Relaxed structures from a DFT study of MgAl2O4 (Fd-3m); in shear on (111) along [1-10]

They can include metastable forms, forms that only their symmetry keeps from distorting, and reference structures, such as a clean host or a free molecule. Many lattices were held, and may come from another functional.

The crystal (MgAl2O4), relaxed in r2SCAN with its shear strain held at 1.4% and its other strains free:
{"group": "P-1", "cell": {"a": 5.683, "b": 5.7, "c": 5.711, "alpha": 119.79, "beta": 119.5, "gamma": 90.43}, "sites": [["Al", "1b", 0, 0, 0.5], ["Al", "1d", 0.5, 0, 0], ["Al", "1e", 0.5, 0.5, 0], ["Al", "1f", 0.5, 0, 0.5], ["Mg", "2i", 0.125, 0.375, 0.2507], ["O", "2i", 0.2618, 0.2348, 0.9714], ["O", "2i", 0.2634, 0.7906, 0.5288], ["O", "2i", 0.2654, 0.238, 0.529], ["O", "2i", 0.2907, 0.7635, 0.0288]]}

The crystal (MgAl2O4), relaxed in r2SCAN with its shear strain held at 3.5% and its other strains free:
{"group": "P-1", "cell": {"a": 5.644, "b": 5.682, "c": 5.707, "alpha": 119.43, "beta": 118.7, "gamma": 91.16}, "sites": [["Al", "1b", 0, 0, 0.5], ["Al", "1d", 0.5, 0, 0], ["Al", "1e", 0.5, 0.5, 0], ["Al", "1f", 0.5, 0, 0.5], ["Mg", "2i", 0.1246, 0.3748, 0.2515], ["O", "2i", 0.2593, 0.232, 0.9695], ["O", "2i", 0.2627, 0.7905, 0.531], ["O", "2i", 0.2684, 0.2403, 0.5315], ["O", "2i", 0.2907, 0.763, 0.0312]]}

The crystal (MgAl2O4), relaxed in r2SCAN with its shear strain held at 7% and its other strains free:
{"group": "P-1", "cell": {"a": 5.585, "b": 5.654, "c": 5.695, "alpha": 118.8, "beta": 117.31, "gamma": 92.56}, "sites": [["Al", "1b", 0, 0, 0.5], ["Al", "1d", 0.5, 0, 0], ["Al", "1e", 0.5, 0.5, 0], ["Al", "1f", 0.5, 0, 0.5], ["Mg", "2i", 0.1236, 0.3742, 0.2525], ["O", "2i", 0.2553, 0.227, 0.9666], ["O", "2i", 0.2605, 0.7899, 0.5343], ["O", "2i", 0.274, 0.2439, 0.5355], ["O", "2i", 0.2907, 0.7615, 0.035]]}

The crystal (MgAl2O4), relaxed in r2SCAN with its shear strain held at 10.5% and its other strains free:
{"group": "P-1", "cell": {"a": 5.533, "b": 5.626, "c": 5.674, "alpha": 118.07, "beta": 115.82, "gamma": 94.2}, "sites": [["Al", "1b", 0, 0, 0.5], ["Al", "1d", 0.5, 0, 0], ["Al", "1e", 0.5, 0.5, 0], ["Al", "1f", 0.5, 0, 0.5], ["Mg", "2i", 0.1219, 0.3731, 0.2533], ["O", "2i", 0.2514, 0.2213, 0.9644], ["O", "2i", 0.2568, 0.7888, 0.5372], ["O", "2i", 0.2802, 0.2473, 0.539], ["O", "2i", 0.2905, 0.7591, 0.0386]]}

The crystal (MgAl2O4), relaxed in r2SCAN with its shear strain held at 14% and its other strains free:
{"group": "P-1", "cell": {"a": 5.489, "b": 5.599, "c": 5.646, "alpha": 117.3, "beta": 114.26, "gamma": 96.05}, "sites": [["Al", "1b", 0, 0, 0.5], ["Al", "1d", 0.5, 0, 0], ["Al", "1e", 0.5, 0.5, 0], ["Al", "1f", 0.5, 0, 0.5], ["Mg", "2i", 0.1191, 0.371, 0.2538], ["O", "2i", 0.2475, 0.2149, 0.9628], ["O", "2i", 0.2517, 0.787, 0.5396], ["O", "2i", 0.2871, 0.2505, 0.542], ["O", "2i", 0.2905, 0.7558, 0.0424]]}

The crystal (MgAl2O4), relaxed in r2SCAN with its shear strain held at 17.5% and its other strains free:
{"group": "P-1", "cell": {"a": 5.45, "b": 5.57, "c": 5.613, "alpha": 116.51, "beta": 112.63, "gamma": 98.03}, "sites": [["Al", "1b", 0, 0, 0.5], ["Al", "1d", 0.5, 0, 0], ["Al", "1e", 0.5, 0.5, 0], ["Al", "1f", 0.5, 0, 0.5], ["Mg", "2i", 0.1149, 0.3677, 0.254], ["O", "2i", 0.2433, 0.2077, 0.9615], ["O", "2i", 0.2455, 0.7844, 0.5421], ["O", "2i", 0.2904, 0.7521, 0.0463], ["O", "2i", 0.2946, 0.2537, 0.5451]]}

The crystal (MgAl2O4), relaxed in r2SCAN with its shear strain held at 21% and its other strains free:
{"group": "P-1", "cell": {"a": 5.416, "b": 5.543, "c": 5.579, "alpha": 115.81, "beta": 110.94, "gamma": 100.02}, "sites": [["Al", "1b", 0, 0, 0.5], ["Al", "1d", 0.5, 0, 0], ["Al", "1e", 0.5, 0.5, 0], ["Al", "1f", 0.5, 0, 0.5], ["Mg", "2i", 0.1086, 0.3626, 0.2543], ["O", "2i", 0.2383, 0.7808, 0.5444], ["O", "2i", 0.2388, 0.2005, 0.961], ["O", "2i", 0.2904, 0.7485, 0.0504], ["O", "2i", 0.3019, 0.2566, 0.5478]]}

The crystal (MgAl2O4), relaxed in r2SCAN with its shear strain held at 24.5% and its other strains free:
{"group": "P-1", "cell": {"a": 5.385, "b": 5.522, "c": 5.548, "alpha": 115.35, "beta": 109.17, "gamma": 101.83}, "sites": [["Al", "1b", 0, 0, 0.5], ["Al", "1d", 0.5, 0, 0], ["Al", "1e", 0.5, 0.5, 0], ["Al", "1f", 0.5, 0, 0.5], ["Mg", "2i", 0.1004, 0.3558, 0.2549], ["O", "2i", 0.2308, 0.7768, 0.5462], ["O", "2i", 0.2348, 0.1943, 0.9615], ["O", "2i", 0.2905, 0.7456, 0.0546], ["O", "2i", 0.3083, 0.2589, 0.5502]]}

The crystal (MgAl2O4), relaxed in r2SCAN with its shear strain held at 28% and its other strains free:
{"group": "P-1", "cell": {"a": 5.355, "b": 5.504, "c": 5.527, "alpha": 115.03, "beta": 107.42, "gamma": 103.32}, "sites": [["Al", "1b", 0, 0, 0.5], ["Al", "1d", 0.5, 0, 0], ["Al", "1e", 0.5, 0.5, 0], ["Al", "1f", 0.5, 0, 0.5], ["Mg", "2i", 0.0928, 0.3501, 0.2556], ["O", "2i", 0.2241, 0.7734, 0.5477], ["O", "2i", 0.2325, 0.1896, 0.9633], ["O", "2i", 0.2905, 0.7434, 0.0585], ["O", "2i", 0.3132, 0.2606, 0.5517]]}

The crystal (MgAl2O4), relaxed in r2SCAN with its shear strain held at 31.5% and its other strains free:
{"group": "P-1", "cell": {"a": 5.324, "b": 5.488, "c": 5.518, "alpha": 114.76, "beta": 105.73, "gamma": 104.5}, "sites": [["Al", "1b", 0, 0, 0.5], ["Al", "1d", 0.5, 0, 0], ["Al", "1e", 0.5, 0.5, 0], ["Al", "1f", 0.5, 0, 0.5], ["Mg", "2i", 0.0879, 0.3475, 0.2562], ["O", "2i", 0.2187, 0.7713, 0.5492], ["O", "2i", 0.2324, 0.1866, 0.9663], ["O", "2i", 0.2897, 0.7414, 0.0621], ["O", "2i", 0.3169, 0.2622, 0.5526]]}

The crystal (MgAl2O4), relaxed in r2SCAN with its shear strain held at 35% and its other strains free:
{"group": "P-1", "cell": {"a": 5.301, "b": 5.474, "c": 5.518, "alpha": 114.56, "beta": 104.07, "gamma": 105.45}, "sites": [["Al", "1b", 0, 0, 0.5], ["Al", "1d", 0.5, 0, 0], ["Al", "1e", 0.5, 0.5, 0], ["Al", "1f", 0.5, 0, 0.5], ["Mg", "2i", 0.0839, 0.3464, 0.2565], ["O", "2i", 0.2139, 0.77, 0.5501], ["O", "2i", 0.2345, 0.1852, 0.9712], ["O", "2i", 0.289, 0.74, 0.0657], ["O", "2i", 0.3193, 0.2631, 0.5531]]}

The crystal (MgAl2O4), relaxed in r2SCAN with its shear strain held at 38.5% and its other strains free:
{"group": "P-1", "cell": {"a": 5.285, "b": 5.46, "c": 5.532, "alpha": 114.46, "beta": 102.45, "gamma": 106.05}, "sites": [["Al", "1b", 0, 0, 0.5], ["Al", "1d", 0.5, 0, 0], ["Al", "1e", 0.5, 0.5, 0], ["Al", "1f", 0.5, 0, 0.5], ["Mg", "2i", 0.0807, 0.3474, 0.2569], ["O", "2i", 0.2097, 0.7698, 0.5508], ["O", "2i", 0.2395, 0.1854, 0.9789], ["O", "2i", 0.2886, 0.7395, 0.0699], ["O", "2i", 0.3205, 0.2635, 0.5541]]}

The crystal (MgAl2O4), relaxed in r2SCAN with its shear strain held at 45.5% and its other strains free:
{"group": "P-1", "cell": {"a": 5.264, "b": 5.446, "c": 5.579, "alpha": 114.54, "beta": 99.22, "gamma": 106.56}, "sites": [["Al", "1b", 0, 0, 0.5], ["Al", "1d", 0.5, 0, 0], ["Al", "1e", 0.5, 0.5, 0], ["Al", "1f", 0.5, 0, 0.5], ["Mg", "2i", 0.0733, 0.3573, 0.2541], ["O", "2i", 0.2041, 0.7726, 0.557], ["O", "2i", 0.2591, 0.1937, 0.0062], ["O", "2i", 0.286, 0.741, 0.0815], ["O", "2i", 0.3208, 0.2646, 0.5636]]}

The crystal (MgAl2O4), relaxed in r2SCAN with its shear strain held at 43.75% and its other strains free:
{"group": "P-1", "cell": {"a": 5.268, "b": 5.446, "c": 5.569, "alpha": 114.49, "beta": 100.06, "gamma": 106.48}, "sites": [["Al", "1b", 0, 0, 0.5], ["Al", "1d", 0.5, 0, 0], ["Al", "1e", 0.5, 0.5, 0], ["Al", "1f", 0.5, 0, 0.5], ["Mg", "2i", 0.0758, 0.3532, 0.2555], ["O", "2i", 0.2049, 0.7713, 0.554], ["O", "2i", 0.2531, 0.1905, 0.9977], ["O", "2i", 0.287, 0.7401, 0.0779], ["O", "2i", 0.3207, 0.2641, 0.5594]]}

The crystal (MgAl2O4), relaxed in r2SCAN with its shear strain held at 42% and its other strains free:
{"group": "P-1", "cell": {"a": 5.272, "b": 5.45, "c": 5.556, "alpha": 114.47, "beta": 100.86, "gamma": 106.35}, "sites": [["Al", "1b", 0, 0, 0.5], ["Al", "1d", 0.5, 0, 0], ["Al", "1e", 0.5, 0.5, 0], ["Al", "1f", 0.5, 0, 0.5], ["Mg", "2i", 0.0778, 0.3509, 0.2562], ["O", "2i", 0.2064, 0.7706, 0.5527], ["O", "2i", 0.2485, 0.1885, 0.9911], ["O", "2i", 0.2875, 0.7398, 0.0751], ["O", "2i", 0.3205, 0.2638, 0.557]]}

The crystal (MgAl2O4), relaxed in PBEsol with its shear strain held at 1.4% and its other strains free:
{"group": "P-1", "cell": {"a": 5.704, "b": 5.72, "c": 5.732, "alpha": 119.78, "beta": 119.5, "gamma": 90.43}, "sites": [["Al", "1b", 0, 0, 0.5], ["Al", "1d", 0.5, 0, 0], ["Al", "1e", 0.5, 0.5, 0], ["Al", "1f", 0.5, 0, 0.5], ["Mg", "2i", 0.125, 0.375, 0.2506], ["O", "2i", 0.2617, 0.2347, 0.9714], ["O", "2i", 0.2634, 0.7905, 0.5287], ["O", "2i", 0.2654, 0.2382, 0.5289], ["O", "2i", 0.2905, 0.7634, 0.0288]]}

The crystal (MgAl2O4), relaxed in PBEsol with its shear strain held at 3.5% and its other strains free:
{"group": "P-1", "cell": {"a": 5.664, "b": 5.702, "c": 5.728, "alpha": 119.43, "beta": 118.71, "gamma": 91.15}, "sites": [["Al", "1b", 0, 0, 0.5], ["Al", "1d", 0.5, 0, 0], ["Al", "1e", 0.5, 0.5, 0], ["Al", "1f", 0.5, 0, 0.5], ["Mg", "2i", 0.1247, 0.3748, 0.2514], ["O", "2i", 0.2591, 0.2319, 0.9693], ["O", "2i", 0.2627, 0.7904, 0.5311], ["O", "2i", 0.2685, 0.2405, 0.5316], ["O", "2i", 0.2905, 0.7629, 0.0313]]}

The crystal (MgAl2O4), relaxed in PBEsol with its shear strain held at 7% and its other strains free:
{"group": "P-1", "cell": {"a": 5.605, "b": 5.674, "c": 5.714, "alpha": 118.77, "beta": 117.31, "gamma": 92.58}, "sites": [["Al", "1b", 0, 0, 0.5], ["Al", "1d", 0.5, 0, 0], ["Al", "1e", 0.5, 0.5, 0], ["Al", "1f", 0.5, 0, 0.5], ["Mg", "2i", 0.1237, 0.3742, 0.2524], ["O", "2i", 0.255, 0.2267, 0.9664], ["O", "2i", 0.2604, 0.7897, 0.5345], ["O", "2i", 0.2742, 0.2443, 0.5356], ["O", "2i", 0.2904, 0.7614, 0.0351]]}

The crystal (MgAl2O4), relaxed in PBEsol with its shear strain held at 10.5% and its other strains free:
{"group": "P-1", "cell": {"a": 5.554, "b": 5.645, "c": 5.693, "alpha": 118.05, "beta": 115.82, "gamma": 94.23}, "sites": [["Al", "1b", 0, 0, 0.5], ["Al", "1d", 0.5, 0, 0], ["Al", "1e", 0.5, 0.5, 0], ["Al", "1f", 0.5, 0, 0.5], ["Mg", "2i", 0.122, 0.3731, 0.2532], ["O", "2i", 0.251, 0.2208, 0.964], ["O", "2i", 0.2566, 0.7887, 0.5374], ["O", "2i", 0.2807, 0.2478, 0.5391], ["O", "2i", 0.2903, 0.7589, 0.0389]]}

The crystal (MgAl2O4), relaxed in PBEsol with its shear strain held at 14% and its other strains free:
{"group": "P-1", "cell": {"a": 5.509, "b": 5.617, "c": 5.664, "alpha": 117.25, "beta": 114.26, "gamma": 96.12}, "sites": [["Al", "1b", 0, 0, 0.5], ["Al", "1d", 0.5, 0, 0], ["Al", "1e", 0.5, 0.5, 0], ["Al", "1f", 0.5, 0, 0.5], ["Mg", "2i", 0.1192, 0.3711, 0.2536], ["O", "2i", 0.247, 0.2141, 0.9621], ["O", "2i", 0.2514, 0.7869, 0.5401], ["O", "2i", 0.2878, 0.2512, 0.5423], ["O", "2i", 0.2901, 0.7555, 0.0427]]}

The crystal (MgAl2O4), relaxed in PBEsol with its shear strain held at 17.5% and its other strains free:
{"group": "P-1", "cell": {"a": 5.469, "b": 5.589, "c": 5.63, "alpha": 116.45, "beta": 112.63, "gamma": 98.1}, "sites": [["Al", "1b", 0, 0, 0.5], ["Al", "1d", 0.5, 0, 0], ["Al", "1e", 0.5, 0.5, 0], ["Al", "1f", 0.5, 0, 0.5], ["Mg", "2i", 0.1151, 0.368, 0.254], ["O", "2i", 0.2426, 0.2069, 0.9608], ["O", "2i", 0.2452, 0.7841, 0.5426], ["O", "2i", 0.2898, 0.7516, 0.0466], ["O", "2i", 0.2954, 0.2545, 0.5453]]}

The crystal (MgAl2O4), relaxed in PBEsol with its shear strain held at 21% and its other strains free:
{"group": "P-1", "cell": {"a": 5.434, "b": 5.562, "c": 5.596, "alpha": 115.75, "beta": 110.94, "gamma": 100.11}, "sites": [["Al", "1b", 0, 0, 0.5], ["Al", "1d", 0.5, 0, 0], ["Al", "1e", 0.5, 0.5, 0], ["Al", "1f", 0.5, 0, 0.5], ["Mg", "2i", 0.1092, 0.3631, 0.2545], ["O", "2i", 0.238, 0.1995, 0.9601], ["O", "2i", 0.2381, 0.7806, 0.5449], ["O", "2i", 0.2896, 0.7477, 0.0506], ["O", "2i", 0.3028, 0.2576, 0.5481]]}

The crystal (MgAl2O4), relaxed in PBEsol with its shear strain held at 24.5% and its other strains free:
{"group": "P-1", "cell": {"a": 5.403, "b": 5.54, "c": 5.564, "alpha": 115.27, "beta": 109.17, "gamma": 101.95}, "sites": [["Al", "1b", 0, 0, 0.5], ["Al", "1d", 0.5, 0, 0], ["Al", "1e", 0.5, 0.5, 0], ["Al", "1f", 0.5, 0, 0.5], ["Mg", "2i", 0.101, 0.3563, 0.2548], ["O", "2i", 0.2305, 0.7765, 0.5469], ["O", "2i", 0.2336, 0.1928, 0.9603], ["O", "2i", 0.2896, 0.7447, 0.0548], ["O", "2i", 0.3094, 0.2602, 0.5504]]}

The crystal (MgAl2O4), relaxed in PBEsol with its shear strain held at 28% and its other strains free:
{"group": "P-1", "cell": {"a": 5.373, "b": 5.524, "c": 5.542, "alpha": 114.94, "beta": 107.41, "gamma": 103.45}, "sites": [["Al", "1b", 0, 0, 0.5], ["Al", "1d", 0.5, 0, 0], ["Al", "1e", 0.5, 0.5, 0], ["Al", "1f", 0.5, 0, 0.5], ["Mg", "2i", 0.0941, 0.3513, 0.2557], ["O", "2i", 0.2241, 0.7734, 0.5484], ["O", "2i", 0.2314, 0.1882, 0.9618], ["O", "2i", 0.2892, 0.7423, 0.0585], ["O", "2i", 0.3144, 0.262, 0.5518]]}

The crystal (MgAl2O4), relaxed in PBEsol with its shear strain held at 31.5% and its other strains free:
{"group": "P-1", "cell": {"a": 5.342, "b": 5.507, "c": 5.531, "alpha": 114.65, "beta": 105.72, "gamma": 104.65}, "sites": [["Al", "1b", 0, 0, 0.5], ["Al", "1d", 0.5, 0, 0], ["Al", "1e", 0.5, 0.5, 0], ["Al", "1f", 0.5, 0, 0.5], ["Mg", "2i", 0.0891, 0.3486, 0.2561], ["O", "2i", 0.2186, 0.7712, 0.5501], ["O", "2i", 0.2311, 0.1851, 0.9646], ["O", "2i", 0.2885, 0.7404, 0.0624], ["O", "2i", 0.3183, 0.2637, 0.5527]]}

The crystal (MgAl2O4), relaxed in PBEsol with its shear strain held at 35% and its other strains free:
{"group": "P-1", "cell": {"a": 5.317, "b": 5.493, "c": 5.53, "alpha": 114.44, "beta": 104.05, "gamma": 105.6}, "sites": [["Al", "1b", 0, 0, 0.5], ["Al", "1d", 0.5, 0, 0], ["Al", "1e", 0.5, 0.5, 0], ["Al", "1f", 0.5, 0, 0.5], ["Mg", "2i", 0.0854, 0.348, 0.2564], ["O", "2i", 0.214, 0.7699, 0.5513], ["O", "2i", 0.2331, 0.1836, 0.9693], ["O", "2i", 0.2876, 0.739, 0.0662], ["O", "2i", 0.3208, 0.2647, 0.5531]]}

The crystal (MgAl2O4), relaxed in PBEsol with its shear strain held at 38.5% and its other strains free:
{"group": "P-1", "cell": {"a": 5.301, "b": 5.479, "c": 5.542, "alpha": 114.33, "beta": 102.42, "gamma": 106.23}, "sites": [["Al", "1b", 0, 0, 0.5], ["Al", "1d", 0.5, 0, 0], ["Al", "1e", 0.5, 0.5, 0], ["Al", "1f", 0.5, 0, 0.5], ["Mg", "2i", 0.0823, 0.3489, 0.2564], ["O", "2i", 0.2099, 0.7695, 0.552], ["O", "2i", 0.2381, 0.1838, 0.977], ["O", "2i", 0.2871, 0.7383, 0.0704], ["O", "2i", 0.3218, 0.2651, 0.5541]]}

The crystal (MgAl2O4), relaxed in PBEsol with its shear strain held at 45.5% and its other strains free:
{"group": "P-1", "cell": {"a": 5.282, "b": 5.464, "c": 5.582, "alpha": 114.4, "beta": 99.15, "gamma": 106.83}, "sites": [["Al", "1b", 0, 0, 0.5], ["Al", "1d", 0.5, 0, 0], ["Al", "1e", 0.5, 0.5, 0], ["Al", "1f", 0.5, 0, 0.5], ["Mg", "2i", 0.0742, 0.3588, 0.253], ["O", "2i", 0.2042, 0.772, 0.5579], ["O", "2i", 0.2567, 0.191, 0.0032], ["O", "2i", 0.2845, 0.7394, 0.082], ["O", "2i", 0.3225, 0.2665, 0.5635]]}

The crystal (MgAl2O4), relaxed in PBEsol with its shear strain held at 43.75% and its other strains free:
{"group": "P-1", "cell": {"a": 5.284, "b": 5.465, "c": 5.573, "alpha": 114.34, "beta": 99.99, "gamma": 106.73}, "sites": [["Al", "1b", 0, 0, 0.5], ["Al", "1d", 0.5, 0, 0], ["Al", "1e", 0.5, 0.5, 0], ["Al", "1f", 0.5, 0, 0.5], ["Mg", "2i", 0.0771, 0.3548, 0.2548], ["O", "2i", 0.2052, 0.7709, 0.5553], ["O", "2i", 0.251, 0.1882, 0.995], ["O", "2i", 0.2855, 0.7388, 0.0785], ["O", "2i", 0.3223, 0.2659, 0.5593]]}

The crystal (MgAl2O4), relaxed in PBEsol with its shear strain held at 42% and its other strains free:
{"group": "P-1", "cell": {"a": 5.288, "b": 5.468, "c": 5.563, "alpha": 114.33, "beta": 100.81, "gamma": 106.58}, "sites": [["Al", "1b", 0, 0, 0.5], ["Al", "1d", 0.5, 0, 0], ["Al", "1e", 0.5, 0.5, 0], ["Al", "1f", 0.5, 0, 0.5], ["Mg", "2i", 0.079, 0.3522, 0.2557], ["O", "2i", 0.2065, 0.7702, 0.5538], ["O", "2i", 0.2465, 0.1864, 0.9884], ["O", "2i", 0.2861, 0.7385, 0.0756], ["O", "2i", 0.322, 0.2655, 0.5568]]}

The crystal (MgAl2O4), relaxed in RPBE with its shear strain held at 1.4% and its other strains free:
{"group": "P-1", "cell": {"a": 5.788, "b": 5.804, "c": 5.816, "alpha": 119.78, "beta": 119.5, "gamma": 90.43}, "sites": [["Al", "1b", 0, 0, 0.5], ["Al", "1d", 0.5, 0, 0], ["Al", "1e", 0.5, 0.5, 0], ["Al", "1f", 0.5, 0, 0.5], ["Mg", "2i", 0.125, 0.375, 0.2506], ["O", "2i", 0.262, 0.2349, 0.9715], ["O", "2i", 0.2635, 0.7908, 0.5287], ["O", "2i", 0.2653, 0.2379, 0.5289], ["O", "2i", 0.2908, 0.7635, 0.0287]]}

The crystal (MgAl2O4), relaxed in RPBE with its shear strain held at 3.5% and its other strains free:
{"group": "P-1", "cell": {"a": 5.748, "b": 5.786, "c": 5.813, "alpha": 119.43, "beta": 118.72, "gamma": 91.13}, "sites": [["Al", "1b", 0, 0, 0.5], ["Al", "1d", 0.5, 0, 0], ["Al", "1e", 0.5, 0.5, 0], ["Al", "1f", 0.5, 0, 0.5], ["Mg", "2i", 0.1247, 0.3749, 0.2513], ["O", "2i", 0.2597, 0.2325, 0.9697], ["O", "2i", 0.2629, 0.7906, 0.5307], ["O", "2i", 0.268, 0.2399, 0.5312], ["O", "2i", 0.2908, 0.7631, 0.0308]]}

The crystal (MgAl2O4), relaxed in RPBE with its shear strain held at 7% and its other strains free:
{"group": "P-1", "cell": {"a": 5.687, "b": 5.757, "c": 5.803, "alpha": 118.79, "beta": 117.34, "gamma": 92.48}, "sites": [["Al", "1b", 0, 0, 0.5], ["Al", "1d", 0.5, 0, 0], ["Al", "1e", 0.5, 0.5, 0], ["Al", "1f", 0.5, 0, 0.5], ["Mg", "2i", 0.1238, 0.3743, 0.2523], ["O", "2i", 0.2561, 0.228, 0.9673], ["O", "2i", 0.2608, 0.7901, 0.5336], ["O", "2i", 0.273, 0.2431, 0.5348], ["O", "2i", 0.2907, 0.7618, 0.0342]]}

The crystal (MgAl2O4), relaxed in RPBE with its shear strain held at 10.5% and its other strains free:
{"group": "P-1", "cell": {"a": 5.635, "b": 5.729, "c": 5.787, "alpha": 118.1, "beta": 115.88, "gamma": 94.03}, "sites": [["Al", "1b", 0, 0, 0.5], ["Al", "1d", 0.5, 0, 0], ["Al", "1e", 0.5, 0.5, 0], ["Al", "1f", 0.5, 0, 0.5], ["Mg", "2i", 0.1223, 0.3734, 0.2531], ["O", "2i", 0.2528, 0.223, 0.9655], ["O", "2i", 0.2574, 0.7891, 0.5361], ["O", "2i", 0.2785, 0.2462, 0.5379], ["O", "2i", 0.2906, 0.7597, 0.0375]]}

The crystal (MgAl2O4), relaxed in RPBE with its shear strain held at 14% and its other strains free:
{"group": "P-1", "cell": {"a": 5.589, "b": 5.701, "c": 5.764, "alpha": 117.36, "beta": 114.35, "gamma": 95.75}, "sites": [["Al", "1b", 0, 0, 0.5], ["Al", "1d", 0.5, 0, 0], ["Al", "1e", 0.5, 0.5, 0], ["Al", "1f", 0.5, 0, 0.5], ["Mg", "2i", 0.1199, 0.3718, 0.2536], ["O", "2i", 0.2495, 0.2174, 0.9643], ["O", "2i", 0.2527, 0.7876, 0.5383], ["O", "2i", 0.2847, 0.249, 0.5407], ["O", "2i", 0.2906, 0.7568, 0.0409]]}

The crystal (MgAl2O4), relaxed in RPBE with its shear strain held at 17.5% and its other strains free:
{"group": "P-1", "cell": {"a": 5.548, "b": 5.674, "c": 5.737, "alpha": 116.62, "beta": 112.76, "gamma": 97.59}, "sites": [["Al", "1b", 0, 0, 0.5], ["Al", "1d", 0.5, 0, 0], ["Al", "1e", 0.5, 0.5, 0], ["Al", "1f", 0.5, 0, 0.5], ["Mg", "2i", 0.1163, 0.3692, 0.254], ["O", "2i", 0.2461, 0.2113, 0.9637], ["O", "2i", 0.247, 0.7852, 0.5403], ["O", "2i", 0.2905, 0.7534, 0.0445], ["O", "2i", 0.2913, 0.2516, 0.5433]]}

The crystal (MgAl2O4), relaxed in RPBE with its shear strain held at 21% and its other strains free:
{"group": "P-1", "cell": {"a": 5.514, "b": 5.647, "c": 5.708, "alpha": 115.94, "beta": 111.1, "gamma": 99.48}, "sites": [["Al", "1b", 0, 0, 0.5], ["Al", "1d", 0.5, 0, 0], ["Al", "1e", 0.5, 0.5, 0], ["Al", "1f", 0.5, 0, 0.5], ["Mg", "2i", 0.1111, 0.3651, 0.2544], ["O", "2i", 0.2402, 0.7821, 0.5422], ["O", "2i", 0.2425, 0.2048, 0.9637], ["O", "2i", 0.2905, 0.75, 0.0483], ["O", "2i", 0.2981, 0.2541, 0.5457]]}

The crystal (MgAl2O4), relaxed in RPBE with its shear strain held at 24.5% and its other strains free:
{"group": "P-1", "cell": {"a": 5.483, "b": 5.624, "c": 5.681, "alpha": 115.43, "beta": 109.37, "gamma": 101.26}, "sites": [["Al", "1b", 0, 0, 0.5], ["Al", "1d", 0.5, 0, 0], ["Al", "1e", 0.5, 0.5, 0], ["Al", "1f", 0.5, 0, 0.5], ["Mg", "2i", 0.1036, 0.359, 0.2548], ["O", "2i", 0.2327, 0.7782, 0.5438], ["O", "2i", 0.239, 0.1988, 0.9646], ["O", "2i", 0.2909, 0.7472, 0.0526], ["O", "2i", 0.3044, 0.2562, 0.5481]]}

The crystal (MgAl2O4), relaxed in RPBE with its shear strain held at 28% and its other strains free:
{"group": "P-1", "cell": {"a": 5.455, "b": 5.607, "c": 5.661, "alpha": 115.12, "beta": 107.62, "gamma": 102.74}, "sites": [["Al", "1b", 0, 0, 0.5], ["Al", "1d", 0.5, 0, 0], ["Al", "1e", 0.5, 0.5, 0], ["Al", "1f", 0.5, 0, 0.5], ["Mg", "2i", 0.0959, 0.3532, 0.2556], ["O", "2i", 0.2255, 0.7747, 0.5451], ["O", "2i", 0.2372, 0.1946, 0.9669], ["O", "2i", 0.2912, 0.7452, 0.0565], ["O", "2i", 0.3093, 0.2574, 0.5495]]}

The crystal (MgAl2O4), relaxed in RPBE with its shear strain held at 31.5% and its other strains free:
{"group": "P-1", "cell": {"a": 5.427, "b": 5.59, "c": 5.655, "alpha": 114.88, "beta": 105.93, "gamma": 103.87}, "sites": [["Al", "1b", 0, 0, 0.5], ["Al", "1d", 0.5, 0, 0], ["Al", "1e", 0.5, 0.5, 0], ["Al", "1f", 0.5, 0, 0.5], ["Mg", "2i", 0.0899, 0.3494, 0.2561], ["O", "2i", 0.2191, 0.7721, 0.5461], ["O", "2i", 0.2379, 0.1922, 0.9713], ["O", "2i", 0.291, 0.7435, 0.0604], ["O", "2i", 0.3127, 0.258, 0.5502]]}

The crystal (MgAl2O4), relaxed in RPBE with its shear strain held at 35% and its other strains free:
{"group": "P-1", "cell": {"a": 5.404, "b": 5.573, "c": 5.664, "alpha": 114.74, "beta": 104.31, "gamma": 104.7}, "sites": [["Al", "1b", 0, 0, 0.5], ["Al", "1d", 0.5, 0, 0], ["Al", "1e", 0.5, 0.5, 0], ["Al", "1f", 0.5, 0, 0.5], ["Mg", "2i", 0.0851, 0.3476, 0.2566], ["O", "2i", 0.2136, 0.7705, 0.5469], ["O", "2i", 0.2409, 0.1913, 0.9775], ["O", "2i", 0.2907, 0.7424, 0.0642], ["O", "2i", 0.315, 0.2583, 0.5508]]}

The crystal (MgAl2O4), relaxed in RPBE with its shear strain held at 38.5% and its other strains free:
{"group": "P-1", "cell": {"a": 5.387, "b": 5.562, "c": 5.683, "alpha": 114.7, "beta": 102.71, "gamma": 105.26}, "sites": [["Al", "1b", 0, 0, 0.5], ["Al", "1d", 0.5, 0, 0], ["Al", "1e", 0.5, 0.5, 0], ["Al", "1f", 0.5, 0, 0.5], ["Mg", "2i", 0.0812, 0.3476, 0.2571], ["O", "2i", 0.2088, 0.7698, 0.5469], ["O", "2i", 0.246, 0.1919, 0.9858], ["O", "2i", 0.2904, 0.7418, 0.068], ["O", "2i", 0.3162, 0.2583, 0.5519]]}

The crystal (MgAl2O4), relaxed in RPBE with its shear strain held at 42% and its other strains free:
{"group": "P-1", "cell": {"a": 5.377, "b": 5.552, "c": 5.713, "alpha": 114.78, "beta": 101.14, "gamma": 105.61}, "sites": [["Al", "1b", 0, 0, 0.5], ["Al", "1d", 0.5, 0, 0], ["Al", "1e", 0.5, 0.5, 0], ["Al", "1f", 0.5, 0, 0.5], ["Mg", "2i", 0.0775, 0.3485, 0.257], ["O", "2i", 0.2044, 0.7696, 0.5473], ["O", "2i", 0.2526, 0.1938, 0.9955], ["O", "2i", 0.2903, 0.742, 0.0723], ["O", "2i", 0.3169, 0.2585, 0.5544]]}

The crystal (MgAl2O4), relaxed in RPBE with its shear strain held at 45.5% and its other strains free:
{"group": "P-1", "cell": {"a": 5.368, "b": 5.553, "c": 5.736, "alpha": 114.97, "beta": 99.46, "gamma": 105.86}, "sites": [["Al", "1b", 0, 0, 0.5], ["Al", "1d", 0.5, 0, 0], ["Al", "1e", 0.5, 0.5, 0], ["Al", "1f", 0.5, 0, 0.5], ["Mg", "2i", 0.0723, 0.3542, 0.2546], ["O", "2i", 0.2016, 0.7706, 0.5506], ["O", "2i", 0.2621, 0.1983, 0.009], ["O", "2i", 0.2885, 0.7434, 0.078], ["O", "2i", 0.318, 0.2595, 0.5618]]}
